Computed values

a Pca2_1 ZrO2 (001) slab in vacuum (6 cation layers) (polar axis c, 1×2 cell, with 2 × (OH⁻ added on the positive face and H⁺ added on the negative face), doped with 1 N for O and 1 F for O per 53 Å² cell, dopants in the outermost cation layer at the polarization's negative face) was studied in r2SCAN on r2SCAN+rVV10 geometries (remark: not checked against measurements), where its N incorporation energy from HF and NH3 with H2O formed equals 0.132 eV per N.
Within r2SCAN+rVV10, an isolated slab with 6 metal-atom layers built from bulk P21/c HfO2 in the (-111) orientation (bare, doped with 2 N for O and 1 O vacancy per 44 Å² cell, dopants in the second cation layer) (remark: not checked against measurements; includes a move of the O vacancy to the surface) is found to have a solution energy with NH3 consumed and H2O released of 2.917 eV per N and a Δ(E_vac,near − E_vac,far) on doping (faces near to and far from the dopants) of -0.55 eV.